Computed values

Formula	Symmetry	System	Theory	Remark	E_strain [meV/atom]	Average of the two in-plane principal stresses (tension taken as positive) [GPa]
Mo₃InTe₃	P6₃/m	under biaxial strain of -3% in the (0001) plane	DFT-LDA	-	9.293	-2.130
TiO₂	Pnma	under biaxial strain of -3% in the (001) plane	Buckingham (force field)	doubtful: it relaxed to a cell whose proportions differ from the given one's by over 8%	4.352	-1.419
CoNi3Si2	P21/m	+3.6% biaxial strain in the (001) plane	PET-OMat-S (machine-learned potential)	-	24.96	9.644
CdZn₄Se₅	I-4m2	under biaxial strain of -1% in the (100) plane	PET-OMAD-S (machine-learned potential)	-	1.596	-1.092